DFT results

We ran r2SCAN+rVV10 shifted to the HSE06 gap on monoclinic Ba2(CN2)Br2 (No. 12) and found that its photon energy at which the direct absorption coefficient reaches 1 μm⁻¹ is 5.25 eV, its theoretical excess of the optical onset over the energy gap is 0.20 eV, its photon energy at which the direct absorption coefficient reaches 10 μm⁻¹ is 5.36 eV, its α_dir(589 nm) is 0.00 per μm and its ideal solar cell efficiency for a 0.5 μm thick absorber with direct absorption only is 0.0 %.
When C10H6CuN4O4 (P21/c) is calculated with r2SCAN+rVV10 shifted to the HSE06 gap, the photon energy at which the direct absorption coefficient reaches 1 μm⁻¹ is 4.14 eV, the theoretical excess of the optical onset over the energy gap is 0.48 eV, the photon energy at which the direct absorption coefficient reaches 10 μm⁻¹ is 4.51 eV, the α_dir(589 nm) is 0.00 per μm and the ideal solar cell efficiency for a 0.5 μm thick absorber with direct absorption only is 0.0 %.
We ran r2SCAN shifted to the HSE06 gap on tetragonal BaAg2F8 (No. 97) and found that its photon energy at which the direct absorption coefficient reaches 1 μm⁻¹ is 4.02 eV, its theoretical excess of the optical onset over the energy gap is 0.26 eV, its photon energy at which the direct absorption coefficient reaches 10 μm⁻¹ is 5.20 eV, its α_dir(589 nm) is 0.00 per μm and its ideal solar cell efficiency for a 0.5 μm thick absorber with direct absorption only is 0.0 %.
We ran r2SCAN+U shifted to the HSE06 gap on tetragonal Ba2MnSi2O7 (No. 136) and found that its photon energy at which the direct absorption coefficient reaches 1 μm⁻¹ is 5.30 eV, its theoretical excess of the optical onset over the energy gap is 0.74 eV, its photon energy at which the direct absorption coefficient reaches 10 μm⁻¹ is 6.83 eV, its α_dir(589 nm) is 0.00 per μm and its ideal solar cell efficiency for a 0.5 μm thick absorber with direct absorption only is 0.0 %.
We ran r2SCAN shifted to the HSE06 gap on trigonal SrTiTeO6 (No. 149) and found that its photon energy at which the direct absorption coefficient reaches 1 μm⁻¹ is 4.84 eV, its theoretical excess of the optical onset over the energy gap is 0.54 eV, its photon energy at which the direct absorption coefficient reaches 10 μm⁻¹ is 5.21 eV, its α_dir(589 nm) is 0.00 per μm and its ideal solar cell efficiency for a 0.5 μm thick absorber with direct absorption only is 0.0 %.
When orthorhombic BaPbAl4O8 (No. 44) is calculated with r2SCAN shifted to the HSE06 gap+SOC, the photon energy at which the direct absorption coefficient reaches 1 μm⁻¹ is 5.18 eV, the theoretical excess of the optical onset over the energy gap is 0.02 eV, the photon energy at which the direct absorption coefficient reaches 10 μm⁻¹ is 5.19 eV, the α_dir(589 nm) is 0.00 per μm and the ideal solar cell efficiency for a 0.5 μm thick absorber with direct absorption only is 0.0 %.
We ran r2SCAN+U shifted to the HSE06 gap on monoclinic Sr7Mn4O15 (No. 14) and found that its photon energy at which the direct absorption coefficient reaches 1 μm⁻¹ is 3.90 eV, its theoretical excess of the optical onset over the energy gap is 0.05 eV, its photon energy at which the direct absorption coefficient reaches 10 μm⁻¹ is 4.09 eV, its α_dir(589 nm) is 0.00 per μm and its ideal solar cell efficiency for a 0.5 μm thick absorber with direct absorption only is 0.1 %.
When monoclinic Zn2Al2S5 (No. 4) is calculated with r2SCAN shifted to the HSE06 gap, the photon energy at which the direct absorption coefficient reaches 1 μm⁻¹ is 4.37 eV, the theoretical excess of the optical onset over the energy gap is 0.10 eV, the photon energy at which the direct absorption coefficient reaches 10 μm⁻¹ is 4.91 eV, the α_dir(589 nm) is 0.00 per μm and the ideal solar cell efficiency for a 0.5 μm thick absorber with direct absorption only is 0.0 %.
We ran r2SCAN shifted to the HSE06 gap on rhombohedral rubidium uranyl nitrate (No. 167) and found that its photon energy at which the direct absorption coefficient reaches 1 μm⁻¹ is 4.93 eV, its theoretical excess of the optical onset over the energy gap is 0.00 eV, its photon energy at which the direct absorption coefficient reaches 10 μm⁻¹ is 5.50 eV, its α_dir(589 nm) is 0.00 per μm and its ideal solar cell efficiency for a 0.5 μm thick absorber with direct absorption only is 0.0 %.
When monoclinic Na2Li2NpO4 (No. 12) is calculated with r2SCAN shifted to the HSE06 gap, the photon energy at which the direct absorption coefficient reaches 1 μm⁻¹ is 3.58 eV, the theoretical excess of the optical onset over the energy gap is 0.47 eV, the photon energy at which the direct absorption coefficient reaches 10 μm⁻¹ is 4.16 eV, the α_dir(589 nm) is 0.00 per μm and the ideal solar cell efficiency for a 0.5 μm thick absorber with direct absorption only is 1.8 %.
We ran r2SCAN shifted to the HSE06 gap on tetragonal Rb2AlHF4 (No. 123) and found that its photon energy at which the direct absorption coefficient reaches 1 μm⁻¹ is 7.27 eV, its theoretical excess of the optical onset over the energy gap is 0.70 eV, its photon energy at which the direct absorption coefficient reaches 10 μm⁻¹ is 7.77 eV, its α_dir(589 nm) is 0.00 per μm and its ideal solar cell efficiency for a 0.5 μm thick absorber with direct absorption only is 0.0 %.
We ran r2SCAN shifted to the HSE06 gap on orthorhombic Cm(CN2)F (No. 63) and found that its photon energy at which the direct absorption coefficient reaches 1 μm⁻¹ is 4.55 eV, its theoretical excess of the optical onset over the energy gap is 0.45 eV, its photon energy at which the direct absorption coefficient reaches 10 μm⁻¹ is 4.77 eV, its α_dir(589 nm) is 0.00 per μm and its ideal solar cell efficiency for a 0.5 μm thick absorber with direct absorption only is 0.0 %.
When RbK2GeF8 (P2/m) is calculated with r2SCAN shifted to the HSE06 gap, the photon energy at which the direct absorption coefficient reaches 1 μm⁻¹ is 4.56 eV, the theoretical excess of the optical onset over the energy gap is 0.01 eV, the photon energy at which the direct absorption coefficient reaches 10 μm⁻¹ is 4.75 eV, the α_dir(589 nm) is 0.00 per μm and the ideal solar cell efficiency for a 0.5 μm thick absorber with direct absorption only is 0.0 %.
When monoclinic yttrium calcium oxyborate (No. 8) is calculated with r2SCAN shifted to the HSE06 gap, the photon energy at which the direct absorption coefficient reaches 1 μm⁻¹ is 6.98 eV, the theoretical excess of the optical onset over the energy gap is 0.73 eV, the photon energy at which the direct absorption coefficient reaches 10 μm⁻¹ is 7.59 eV, the α_dir(589 nm) is 0.00 per μm and the ideal solar cell efficiency for a 0.5 μm thick absorber with direct absorption only is 0.0 %.
We ran r2SCAN shifted to the HSE06 gap on monoclinic BaGa2Si2O8 (No. 15) and found that its photon energy at which the direct absorption coefficient reaches 1 μm⁻¹ is 6.69 eV, its theoretical excess of the optical onset over the energy gap is 0.69 eV, its photon energy at which the direct absorption coefficient reaches 10 μm⁻¹ is 7.31 eV, its α_dir(589 nm) is 0.00 per μm and its ideal solar cell efficiency for a 0.5 μm thick absorber with direct absorption only is 0.0 %.
When orthorhombic LiGaF4 (No. 65) is calculated with r2SCAN shifted to the HSE06 gap, the photon energy at which the direct absorption coefficient reaches 1 μm⁻¹ is 8.48 eV, the theoretical excess of the optical onset over the energy gap is 0.32 eV, the photon energy at which the direct absorption coefficient reaches 10 μm⁻¹ is 8.93 eV, the α_dir(589 nm) is 0.00 per μm and the ideal solar cell efficiency for a 0.5 μm thick absorber with direct absorption only is 0.0 %.
We ran r2SCAN+rVV10 shifted to the HSE06 gap on monoclinic K2NpCl6 (No. 12) and found that its photon energy at which the direct absorption coefficient reaches 1 μm⁻¹ is 3.78 eV, its theoretical excess of the optical onset over the energy gap is 0.18 eV, its photon energy at which the direct absorption coefficient reaches 10 μm⁻¹ is 5.12 eV, its α_dir(589 nm) is 0.00 per μm and its ideal solar cell efficiency for a 0.5 μm thick absorber with direct absorption only is 0.3 %.
When C12H20N6O2 (P-1) is calculated with r2SCAN+rVV10 shifted to the HSE06 gap, the photon energy at which the direct absorption coefficient reaches 1 μm⁻¹ is 5.71 eV, the theoretical excess of the optical onset over the energy gap is 0.13 eV, the photon energy at which the direct absorption coefficient reaches 10 μm⁻¹ is 6.04 eV, the α_dir(589 nm) is 0.00 per μm and the ideal solar cell efficiency for a 0.5 μm thick absorber with direct absorption only is 0.0 %.
When rhombohedral Ag2PbHgCl6 (No. 146) is calculated with r2SCAN+rVV10 shifted to the HSE06 gap, the photon energy at which the direct absorption coefficient reaches 1 μm⁻¹ is 3.28 eV, the theoretical excess of the optical onset over the energy gap is 0.28 eV, the photon energy at which the direct absorption coefficient reaches 10 μm⁻¹ is 3.84 eV, the α_dir(589 nm) is 0.00 per μm and the ideal solar cell efficiency for a 0.5 μm thick absorber with direct absorption only is 2.1 %.
We ran r2SCAN shifted to the HSE06 gap on rhombohedral LiZnF3 (No. 161) and found that its photon energy at which the direct absorption coefficient reaches 1 μm⁻¹ is 8.05 eV, its theoretical excess of the optical onset over the energy gap is 1.02 eV, its photon energy at which the direct absorption coefficient reaches 10 μm⁻¹ is 8.60 eV, its α_dir(589 nm) is 0.00 per μm and its ideal solar cell efficiency for a 0.5 μm thick absorber with direct absorption only is 0.0 %.
When monoclinic C16H18FN (No. 5) is calculated with r2SCAN+rVV10 shifted to the HSE06 gap, the photon energy at which the direct absorption coefficient reaches 1 μm⁻¹ is 3.50 eV, the theoretical excess of the optical onset over the energy gap is 0.03 eV, the photon energy at which the direct absorption coefficient reaches 10 μm⁻¹ is 3.50 eV, the α_dir(589 nm) is 0.00 per μm and the ideal solar cell efficiency for a 0.5 μm thick absorber with direct absorption only is 1.3 %.
When orthorhombic RbCuMgSe2 (No. 67) is calculated with r2SCAN+rVV10 shifted to the HSE06 gap, the photon energy at which the direct absorption coefficient reaches 1 μm⁻¹ is 3.46 eV, the theoretical excess of the optical onset over the energy gap is 0.16 eV, the photon energy at which the direct absorption coefficient reaches 10 μm⁻¹ is 4.22 eV, the α_dir(589 nm) is 0.00 per μm and the ideal solar cell efficiency for a 0.5 μm thick absorber with direct absorption only is 1.5 %.
When HfTi2O6 (C2/m) is calculated with r2SCAN shifted to the HSE06 gap, the photon energy at which the direct absorption coefficient reaches 1 μm⁻¹ is 4.89 eV, the theoretical excess of the optical onset over the energy gap is 0.20 eV, the photon energy at which the direct absorption coefficient reaches 10 μm⁻¹ is 5.12 eV, the α_dir(589 nm) is 0.00 per μm and the ideal solar cell efficiency for a 0.5 μm thick absorber with direct absorption only is 0.0 %.
When trigonal BaLaIO6 (No. 149) is calculated with r2SCAN shifted to the HSE06 gap, the photon energy at which the direct absorption coefficient reaches 1 μm⁻¹ is 4.74 eV, the theoretical excess of the optical onset over the energy gap is 0.85 eV, the photon energy at which the direct absorption coefficient reaches 10 μm⁻¹ is 5.24 eV, the α_dir(589 nm) is 0.00 per μm and the ideal solar cell efficiency for a 0.5 μm thick absorber with direct absorption only is 0.0 %.